Q: What does rev-vdW-DF2//r2SCAN+rVV10 give for CH3 adsorbed on hydroxylated anatase TiO2(001), with 4.7 terminal OH per nm² (coverage 0.78 per nm², intact) (remark: not checked against measurements; a self-trapped state could be lower; the gap nearly closes, so it's sensitive to the cell and method; the real surface's reconstruction is left out)?
A: The E_slab+ads − E_slab − E_ads,free is -1.49 eV.

Q: What does r2SCAN+rVV10 give for HNMe2 adsorbed on α-cristobalite SiO2(101) with 4.9 F per nm² (0.61 intact molecules per nm²) (remark: not checked against measurements)?
A: The E_slab+ads − E_slab − E_ads,free is -0.70 eV.

Q: What does rev-vdW-DF2//r2SCAN+rVV10 give for trisilylamine adsorbed on hydroxylated bixbyite Y2O3(111), with 3.1 bridging OH per nm² (coverage 0.52 per nm², intact) (remark: not checked against measurements)?
A: The E_slab+ads − E_slab − E_ads,free is -1.46 eV.

Task: estimate the RPBE//rev-vdW-DF2 result for MoCl3 adsorbed on Mo(111) (remark: the same calculation in rev-vdW-DF2 missed its lab check; some starts fell apart, so it may be short-lived).
Answer: chemisorption or physisorption energy (negative if bound) -5.65 eV and formation energy (reference species: Mo(s), HCl(g), H2(g)) -5.07 eV

Q: What does RPBE-D3//r2SCAN+rVV10 give for Si(OEt)4 adsorbed on Si(100)-(2×1), with one OH and one H on each dimer, and every OH on the same side of the row (0.85 intact molecules per nm²) (remark: not checked against measurements)?
A: The E_slab+ads − E_slab − E_ads,free is -0.87 eV.

Task: estimate the rev-vdW-DF2//r2SCAN+rVV10 result for SiH4 adsorbate on a clean amorphous HfO2 substrate (0.84 intact molecules per nm²) (remark: not checked against measurements; one small patch, and a learned potential made the glass; at best metastable, as a reacted form is lower in r2SCAN+rVV10).
Answer: E_slab+ads − E_slab − E_ads,free -0.56 eV

Task: estimate the ωB97M-V//r2SCAN+rVV10 result for Mo(CO)6 on an amorphous Si2N2O substrate functionalized with NH2 (1.7/nm²), OH (3.4/nm²) and NH (3.4/nm²) (0.85 intact molecules per nm²) (remark: not checked against measurements; one small patch, and a learned potential made the glass; the surface is metastable, as it has a lower form).
Answer: E_slab+ads − E_slab − E_ads,free -0.68 eV

Q: What does RPA+rSE@PBEsol//r2SCAN+rVV10 give for HCl adsorption on hydroxylated hexagonal La2O3(0001), OH coverage 10.0 nm⁻² (0.83 intact molecules per nm²) (remark: not checked against measurements; probably bound too strongly, as single excitations are large; one of several forms of this termination; the surface is metastable, as it has a lower form; at best metastable, as a reacted form is lower in r2SCAN+rVV10)?
A: The E_slab+ads − E_slab − E_ads,free is -0.19 eV.

Q: What does RPBE//rev-vdW-DF2 give for HF on F-precovered Rh(111) (13.9 F/nm²) (surface cell area 1.01 nm²) (remark: the same calculation in rev-vdW-DF2 missed its lab check on clean surfaces; an adsorbed state may be short-lived)?
A: The chemisorption or physisorption energy (negative if bound) is 0.88 eV and the ΔE_ads relative to the clean surface (positive = weaker adsorption) is 0.93 eV.

Q: What does RPBE//rev-vdW-DF2 give for NO adsorbed on Ni/Si-terminated NiSi(010) (axes b < a < c) (remark: the same calculation in rev-vdW-DF2 missed its lab check)?
A: The chemisorption or physisorption energy (negative if bound) is -1.82 eV and the formation energy w.r.t. NH3(g) + H2O(g) + H2(g) is 2.28 eV.

Task: estimate the RPBE-D3//r2SCAN+rVV10 result for NbCl5 on H-terminated Si0.5Ge0.5(100)-(2×1), with one H per dimer atom (0.82 intact molecules per nm²) (remark: not checked against measurements; one random arrangement of the alloy).
Answer: E_slab+ads − E_slab − E_ads,free -0.74 eV

Task: estimate the RPBE//rev-vdW-DF2 result for Al(CH3CH(CH2)CH3)2(N(CH3)2) adsorbed on Al-terminated γ-TiAl(110) (remark: the same calculation in rev-vdW-DF2 missed its lab check).
Answer: chemisorption or physisorption energy (negative if bound) -0.24 eV and ΔE_form (ref. Al(s), CH4(g), NH3(g), H2(g)) 8.24 eV